rock-salt ThGe (100) with a face-centered cubic Au (100) overlayer by r2SCAN+rVV10 => work of separation (WoS) 2.42 J/m^2, minimum distance across the interface d$_{min}$ 2.48 Å, contact potential difference 1.29 eV
tetragonal BaMoO$_{4}$ (112)/rhombohedral Bi$_{2}$Se$_{3}$ (0001) interface by r2SCAN+rVV10 with HSE06 band edges => valence-band offset (BaMoO$_{4}$ minus Bi$_{2}$Se$_{3}$) -2.53 eV, conduction-band offset (BaMoO$_{4}$ minus Bi$_{2}$Se$_{3}$) 2.77 eV
KTaO$_{3}$/Ba$_{0.5}$Pb$_{0.5}$Sn$_{0.25}$Ti$_{0.75}$O$_{3}$ heterojunction, (001) orientation, at the in-plane lattice constant of Ba$_{0.5}$Pb$_{0.5}$Sn$_{0.25}$Ti$_{0.75}$O$_{3}$ by a dielectric-dependent hybrid + spin-orbit coupling (remark: this method failed a lab check: barrier for electrons) => conduction-band offset (Ba$_{0.5}$Pb$_{0.5}$Sn$_{0.25}$Ti$_{0.75}$O$_{3}$ minus KTaO$_{3}$) -0.296 eV
WSTe on HfSeS by r2SCAN+rVV10 with HSE06 band edges (remark: unreliable, as it has next to no gap; this method failed a lab check: barrier for holes) => valence-band offset (HfSeS minus WSTe) -1.28 eV
rhombohedral TlErS$_{2}$ (0001)/chalcopyrite AgInTe$_{2}$ (001) interface by r2SCAN+rVV10 with HSE06 band edges (remark: 4f levels left out) => valence-band offset (TlErS$_{2}$ minus AgInTe$_{2}$) 1.04 eV, conduction-band offset (TlErS$_{2}$ minus AgInTe$_{2}$) 2.06 eV
P4/mbm Nb3Si2(110) on R3m GeTe(11-20) by r2SCAN+rVV10 with HSE06 band edges (remark: this method failed a lab check: a barrier's change between two metals on one substrate) => Schottky barrier Φ$_{n}$ 0.557 eV
GaSb/AlSb heterojunction, (110) orientation, at the in-plane lattice constant of GaSb by HSE06 + spin-orbit coupling => conduction-band offset (AlSb minus GaSb) 0.417 eV, valence-band offset (GaSb minus AlSb) 0.422 eV, computed E$_{g}$(GaSb) 0.593 eV, computed E$_{g}$(AlSb) 1.43 eV [experiment: the interface of GaSb with AlSb: conduction band offset 0.5 eV (in size, superlattice, photoemission), valence band offset 0.4 eV (in size)]
beta-K2SO4-type Cs$_{2}$SeO$_{4}$ [Pnma] by HSE => computed electronic band gap 6.2 eV